According to r2SCAN-D4//ωB97X-D3(BJ), the vapor-phase ligand metathesis of Rh(CH2CHCH2)(CO)2 with Ga(CH3)3 giving Rh(CH3)(CO)2 and Ga(CH2CHCH2)(CH3)2 (remark: not checked against measurements) has a 298 K reaction enthalpy of 161.1 kJ/mol.
According to ωB97M-V//ωB97X-D3(BJ), the vapor-phase ligand metathesis of GaH2(C2H5) with BH3 giving GaH3 and BH2CH2CH3 (remark: not checked against measurements) has a 298 K reaction enthalpy of -30.3 kJ/mol, a molar Gibbs energy change on reaction at 100 °C and a pressure of 1 bar of -32.3 kJ/mol, a molar Gibbs energy change on reaction at 200 °C and a pressure of 1 bar of -32.9 kJ/mol, a molar Gibbs energy change on reaction at 300 °C and a pressure of 1 bar of -33.4 kJ/mol and a molar Gibbs energy change on reaction at 400 °C and a pressure of 1 bar of -34.0 kJ/mol.
At the CCSD(T)//PBE0-D3(BJ) level, the gas-phase reaction NiF2 + H2 → NiHF + HF (remark: not checked against measurements; the program warned about an electronic state; a large T1 diagnostic) shows a ΔH_298K for the reaction of 93.4 kJ/mol.
According to CCSD(T)//ωB97X-D3(BJ), SiH2I2 + H2O2 → SiH2IOOH + HI (gas-phase protonolysis) has a 298 K reaction enthalpy of -13.1 kJ/mol.
According to r2SCAN-D4//ωB97X-D3(BJ), the gas-phase ligand exchange GaH2(CH3) + SiH4 → GaH3 + SiH3CH3 (remark: not checked against measurements) has a 298 K reaction enthalpy of -7.9 kJ/mol.
At the ωB97M-V//ωB97X-D3(BJ) level, the vapor-phase ligand metathesis of SiCl(CH3)3 with GeH4 giving SiHCl(CH3)2 and GeH3CH3 (remark: not checked against measurements) shows a 298 K reaction enthalpy of 26.3 kJ/mol, a molar Gibbs energy change on reaction at 100 °C and a pressure of 1 bar of 17.0 kJ/mol, a molar Gibbs energy change on reaction at 200 °C and a pressure of 1 bar of 14.5 kJ/mol, a molar Gibbs energy change on reaction at 300 °C and a pressure of 1 bar of 12.1 kJ/mol and a molar Gibbs energy change on reaction at 400 °C and a pressure of 1 bar of 9.7 kJ/mol.
At the PW6B95-D3(BJ)//ωB97X-D3(BJ) level, the gas-phase ligand exchange TiH(CH3)Cl2 + SiH4 → TiH2(CH3)Cl + SiH3Cl (remark: not checked against measurements) shows a 298 K reaction enthalpy of 121.9 kJ/mol.
According to ωB97M-V//ωB97X-D3(BJ), the gas-phase oxidative addition Ir(hfac)(CO)2 + SiH4 → IrH(SiH3)(hfac)(CO)2 (hfac: hexafluoroacetylacetonate) (remark: this method missed its lab check on transition metals' reaction enthalpies) has a 298 K reaction enthalpy of -43.9 kJ/mol, a molar Gibbs energy change on reaction at 100 °C and a pressure of 1 bar of 3.3 kJ/mol, a molar Gibbs energy change on reaction at 200 °C and a pressure of 1 bar of 16.5 kJ/mol, a molar Gibbs energy change on reaction at 300 °C and a pressure of 1 bar of 29.7 kJ/mol and a molar Gibbs energy change on reaction at 400 °C and a pressure of 1 bar of 42.7 kJ/mol.
At the PW6B95-D3(BJ)//ωB97X-D3(BJ) level, the gas-phase reaction Ru(cyclo[CHCHCHCHN])(EtCp) + Si(OH)3(Si(OH)3) → Ru(Si(OH)3)(EtCp) + Si(OH)3(cyclo[NCHCHCHCH]) (second reactant: a molecular model of an oxygen vacancy, which is an Si-Si bond; surface modeled: silica) (remark: not checked against measurements; the new group bends back onto the metal, which a surface may not allow) shows a 298 K reaction enthalpy of 139.6 kJ/mol.
At the ωB97M-V//ωB97X-D3(BJ) level, the addition reaction RuOF4 + N2H4 → Ru(NH2NH)(OH)F4 in the gas phase (remark: not checked against measurements; spin-contaminated) shows a 298 K reaction enthalpy of -200.5 kJ/mol, a molar Gibbs energy change on reaction at 100 °C and a pressure of 1 bar of -148.7 kJ/mol, a molar Gibbs energy change on reaction at 200 °C and a pressure of 1 bar of -135.2 kJ/mol, a molar Gibbs energy change on reaction at 300 °C and a pressure of 1 bar of -122.2 kJ/mol and a molar Gibbs energy change on reaction at 400 °C and a pressure of 1 bar of -109.6 kJ/mol.
At the PBE0-D3(BJ)//ωB97X-D3(BJ) level, the vapor-phase ligand metathesis of WOF4 with BCl3 giving WOClF3 and BCl2F (remark: not checked against measurements) shows a 298 K reaction enthalpy of -35.4 kJ/mol.
At the PBE0-D3(BJ)//ωB97X-D3(BJ) level, the gas-phase silylation Ti(CH3)2Cp2 + SiH4 → Ti(SiH3)(CH3)2Cp + CpH (remark: not checked against measurements) shows a 298 K reaction enthalpy of 156.8 kJ/mol.